Computed values

Within PW91, Ti₃LaBa₂O₈ (P4/mmm) is found to have a ΔEf of -3.19 eV/atom.
TaW₂N₃ (P6̄m2) was studied in WC, where its ΔEf equals -0.81 eV/atom.
BiYO₂Te (I4mm) was studied in MACE-MPA-0 (machine-learned potential), where its ΔEf equals -2.03 eV/atom.
Within PBE, CrWN₂ (P3m1) (remark: doubtful: it includes the strain energy of another functional's geometry) is found to have a ΔEf of -0.29 eV/atom.
Pb8Sb4OH2 (I4/mmm) was studied in MACE-MPA-0 (machine-learned potential), where its ΔEf equals -0.03 eV/atom.
VTi₃O₈ (P4̄m2) was studied in PBE, where its ΔEf equals -2.87 eV/atom.
Within optB88-vdW, Ti₅ZrN₆ (C2/m) (remark: doubtful: it includes the strain energy of another functional's geometry) is found to have a ΔEf of -2.15 eV/atom.
AlGaInLuO₆ (Cm) was studied in MACE-MPA-0 (machine-learned potential), where its ΔEf equals -2.57 eV/atom.
Zn₂MgO₃ (P3m1) (P3m1 order with 17% unlike pairs) was studied in PBEsol, where its ΔEf equals -1.86 eV/atom.
Within MACE-MPA-0 (machine-learned potential), CoCuNb₂ (P4/mmm) is found to have a ΔEf of 0.00 eV/atom.
Within PBE, SrBa₂O₃ (P3̄m1) is found to have a ΔEf of -2.54 eV/atom.
Within PBE, Ni₁₂Tb₂As₇ (P6̄) is found to have a ΔEf of -0.54 eV/atom.